r2SCAN run on Gd3ZrAs4 (Pm-3m) finished: volume = 23.9 Å3/atom